With r2SCAN ΔSCF on r2SCAN+rVV10 geometries, we obtain for an O atom (bonded to C; accepting an H bond from O) of intact adsorbed CO2 on hydroxylated (001) surface of monoclinic HfO2 with 7.6 bridging OH groups per nm² (adsorption density 0.95 nm⁻²) (remark: not checked against measurements; a bond of the surface opens) an E_B(O 1s) − E_B(O 1s, O bonded to C in CO2 gas) of -5.15 eV, an initial-state contribution to the O 1s core-level shift relative to O bonded to C in gas-phase CO2 of -2.89 eV and a final-state contribution to the O 1s core-level shift relative to O bonded to C in gas-phase CO2 of -2.26 eV.